DFT results

OFR2 predicts that a substitutional Nb impurity at the Ta site in CrB-type TaB (doped with 7.14% niobium) has an average DOS within approximately ±0.4 eV of the Fermi level of 0.211 states/eV per atom. DFT-LDA gives a neutral Mn vacancy defect in MnAl₅ in P6₃22, hexagonal (periodic cell with 36 atoms) an average DOS within approximately ±0.4 eV of the Fermi level of 0.417 states/eV per atom, a net spin magnetic moment per cell of 0.000 Bohr magnetons and a largest atomic spin magnetic moment of 0.000 Bohr magnetons. HSE06 hybrid DFT gives a substitutional W impurity at the vanadium site in TiVMo₆ in P4/mmm, tetragonal (1 out of 4) an average DOS within approximately ±0.4 eV of the Fermi level of 0.477 states/eV per atom. r2SCAN+SOC predicts that a neutral Ag-on-Mg antisite defect in Ba₃MgAg₂ in P4/mmm, tetragonal (periodic cell with 24 atoms) has an average DOS within approximately ±0.4 eV of the Fermi level of 0.865 states/eV per atom. r2SCAN meta-GGA predicts that Ag₅Al₃ in P4̄m2, tetragonal has an average DOS within approximately ±0.4 eV of the Fermi level of 0.248 states/eV per atom. DFT (PBEsol) gives Ni₂Co₃Cu₃Al₈ in Amm2, orthorhombic an average DOS within approximately ±0.4 eV of the Fermi level of 0.448 states/eV per atom and an energy of mixing ΔE_mix (reference states: NiCu₃Al₄ and NiCo₃Al₄, both in space group Cmmm) of -3.075 meV per atom. DFT (PBEsol) predicts that Sc₄Pd₂Al in R3̄m, rhombohedral has an average DOS within approximately ±0.4 eV of the Fermi level of 0.940 states/eV per atom. HSE06 hybrid DFT predicts that Pd₃AuSb₈ in R3̄, rhombohedral has an average DOS within approximately ±0.4 eV of the Fermi level of 0.284 states/eV per atom. DFT-LDA gives a substitutional Ag impurity at the Mg site in MgSc₃Ru₂ in P4/mmm, tetragonal (doped with 25% silver) an average DOS within approximately ±0.4 eV of the Fermi level of 0.563 states/eV per atom. HSE06 hybrid DFT gives InAu₂Sb in Cm, monoclinic (remark: doubtful) an average DOS within approximately ±0.4 eV of the Fermi level of 0.287 states/eV per atom. HISS gives P substituting for C (site 2 of 4) in Hf5Ti2C7 in P-1 (1 in 14) an average DOS within approximately ±0.4 eV of the Fermi level of 0.099 states/eV per atom. DFT-LDA gives a neutral Se-on-Te antisite defect (site 1 of 4) in Hf₃Zr₂Se₆Te₄ in P3m1, trigonal (periodic cell with 45 atoms) an average DOS within approximately ±0.4 eV of the Fermi level of 0.252 states/eV per atom. DFT (PBEsol) predicts that Fe substituting for Mn in TiMoMn4 in F-43m (1 in 16) has an average DOS within approximately ±0.4 eV of the Fermi level of 1.427 states/eV per atom. vdW-DF2 gives La₃TiPd₁₂ in P4/mmm, tetragonal an average DOS within approximately ±0.4 eV of the Fermi level of 0.294 states/eV per atom. HSE06 hybrid DFT predicts that ScIrCoIn in F-43m has an average DOS within approximately ±0.4 eV of the Fermi level of 0.225 states/eV per atom. rMS-RPBEl predicts that a neutral Pd vacancy defect (4-fold site) in Pd₂P in P31m, trigonal (periodic cell with 27 atoms) has an average DOS within approximately ±0.4 eV of the Fermi level of 0.509 states/eV per atom. r2SCAN+D4 predicts that a substitutional Ca impurity at the K site in K₂AuBr₄ in P4/mmm, tetragonal (1 out of 8) has an average DOS within approximately ±0.4 eV of the Fermi level of 0.273 states/eV per atom. BEEF-vdW predicts that Nb5V3Pd in Imm2 has an average DOS within approximately ±0.4 eV of the Fermi level of 1.105 states/eV per atom and an energy of mixing ΔE_mix (reference states: Nb₈Pd and V₈Pd, both in space group I4/mmm) of 34.91 meV per atom. r2SCAN+SOC predicts that La₂Zn₂SiGe in C2/m, monoclinic has an average DOS within approximately ±0.4 eV of the Fermi level of 0.554 states/eV per atom. r2SCAN meta-GGA predicts that La2Ag3Cu in Pmm2 has an average DOS within approximately ±0.4 eV of the Fermi level of 0.706 states/eV per atom. r2SCAN+rVV10 gives a neutral Sc-on-Zr antisite defect in ScZr₂InN in P4/mmm, tetragonal (periodic cell with 30 atoms) an average DOS within approximately ±0.4 eV of the Fermi level of 0.592 states/eV per atom. mBEEF gives a substitutional Hf impurity at the Sc site (11-fold site) in Sc₆RuP₂ in P31m, trigonal (1 out of 18) an average DOS within approximately ±0.4 eV of the Fermi level of 0.875 states/eV per atom. r2SCAN meta-GGA predicts that a substitutional Al impurity at the Ga site in NbAgGa₂ in P4/mmm, tetragonal (1 out of 16) has an average DOS within approximately ±0.4 eV of the Fermi level of 0.281 states/eV per atom. DFT (PBEsol) gives CrCo₅As in P4/mmm, tetragonal an average DOS within approximately ±0.4 eV of the Fermi level of 1.039 states/eV per atom, a spin polarisation near the Fermi level of -18.89 % and a largest atomic spin magnetic moment of 0.704 Bohr magnetons.